{"compound": "B₆Dy₂Ni₃", "space_group": "Cmmm, No. 65", "system": "compare: mixture", "method": "DFT (PBEsol)", "remark": "4f levels left out", "volume calculated with the PBEsol functional [Å3/atom]": 10.24, "E_f (PBEsol) [eV atom⁻¹]": -0.619}
{"compound": "Mg2PtAg", "space_group": "Fm-3m", "system": "compare: mixture", "method": "DFT (PBEsol)", "volume calculated with the PBEsol functional [Å3/atom]": 16.38, "E_f (PBEsol) [eV atom⁻¹]": -0.550}
{"compound": "BeGa2O4", "space_group": "P21/m", "system": "compare: mixture", "method": "DFT (PBEsol)", "volume calculated with the PBEsol functional [Å3/atom]": 11.27, "E_f (PBEsol) [eV atom⁻¹]": -2.126}
{"compound": "CuSc₂Tc", "space_group": "Fm3̄m, No. 225", "system": "compare: elements", "method": "DFT (PBEsol)", "volume calculated with the PBEsol functional [Å3/atom]": 16.27, "E_f (PBEsol) [eV atom⁻¹]": -0.230}